Calculated properties

the gas-phase dissociative ionization e⁻ + CF2BrCF2Br → CF2BrCF2 + Br⁺ + 2 e⁻, parent molecule: 1,2-dibromotetrafluoroethane by r²SCAN-D4//ωB97X-D3(BJ) -> thermochemical threshold at 0 K 14.56 eV
the gas-phase dissociative ionization e⁻ + NbBr → Nb⁺ + Br + 2 e⁻ by B2GP-PLYP-D3(BJ)//ωB97X-D3(BJ) (remark: not checked against measurements; includes a large, rough spin-orbit shift; an atom's spin-orbit lowering may be too small) -> thermochemical threshold at 0 K 10.67 eV
gas-phase DEA reaction SiFBrI₂ + e⁻ → SiBrI₂⁻ + F by ωB97M-V//ωB97X-D3(BJ) (remark: not checked against measurements) -> thermochemical threshold at 0 K 2.95 eV
dissociative electron capture by Rh(NH₂)₃ in the gas phase giving Rh(NH₂)₂ + NH₂⁻ by r²SCAN-D4//ωB97X-D3(BJ) (remark: not checked against measurements) -> thermochemical threshold at 0 K 2.52 eV
dissociative ionization of gaseous MoFCl₃ into MoFCl₂ + Cl⁺ + 2 e⁻ by electron impact by B2GP-PLYP-D3(BJ)//ωB97X-D3(BJ) (remark: not checked against measurements) -> thermochemical threshold at 0 K 16.31 eV
the gas-phase ion-pair formation e⁻ + HfCp2(NH2) → HfCp2⁺ + NH2⁻ + e⁻ by B2GP-PLYP-D3(BJ)//ωB97X-D3(BJ) (remark: not checked against measurements) -> thermochemical threshold at 0 K 9.26 eV
the gas-phase dissociative electron attachment e⁻ + HfCl(NH3) → Hf(NH3) + Cl⁻ by r²SCAN-D4//ωB97X-D3(BJ) (remark: not checked against measurements) -> thermochemical threshold at 0 K 2.02 eV
dissociative (e,2e) reaction of gas-phase ZnCl(O₂CH) leading to neutral ZnCl and structurally rearranged O₂CH⁺ by r²SCAN-D4//ωB97X-D3(BJ) (remark: not checked against measurements) -> thermochemical threshold at 0 K 11.91 eV
dissociative ionisation of gas-phase P₂H₄ by electron impact, giving PH₂⁺, neutral PH₂ and 2 outgoing electrons, parent molecule: diphosphane by CCSD(T)//ωB97X-D3(BJ) (remark: not checked against measurements) -> thermochemical threshold at 0 K 12.15 eV
gas-phase dissociative electron attachment e⁻ + Ir(allyl)(CO) → Ir(allyl)⁻ + CO by PBE0-D3(BJ)//ωB97X-D3(BJ) (remark: not checked against measurements) -> thermochemical threshold at 0 K 2.02 eV
gas-phase dissociative ionization e⁻ + Si(NEt2)(OMe)2 → Si(OMe)2⁺ + NEt2 + 2 e⁻ by r²SCAN-D4//ωB97X-D3(BJ) (remark: not checked against measurements) -> thermochemical threshold at 0 K 10.23 eV
gas-phase ion-pair formation e⁻ + AsH2(iPr) → AsH2⁻ + iPr⁺ + e⁻ by CCSD(T)//ωB97X-D3(BJ) (remark: not checked against measurements) -> thermochemical threshold at 0 K 8.65 eV